Simulation summary

PET-OMat-S (machine-learned potential) gives antiperovskite InSc3N (space group Pm-3m, #221) a longitudinal speed of sound in a polycrystal of 6.639 km/s, a transverse speed of sound in a polycrystal of 4.128 km/s and an elastic Debye temperature of 518.0 K.

MACE-MPA-0 (machine-learned potential) gives RuHfK2O6 (space group Fm-3m, #225) a longitudinal speed of sound in a polycrystal of 6.744 km/s, a transverse speed of sound in a polycrystal of 3.798 km/s and an elastic Debye temperature of 533.5 K.